Crystal	Case	Method	Remark	Energy change on moving the solute from a substitutional site in bulk RuAl to the segregation site [eV]
RuAl (CsCl prototype), Σ5 (210)[001] symmetric tilt GB, Co on Al site	substituting on the most open Al site, one solute atom per 1.19 nm²	DFT (r2SCAN)	not checked against measurements	-0.08